MoW3S6 (Pm) / SOGGA11 / calculated Eg 0.00 eV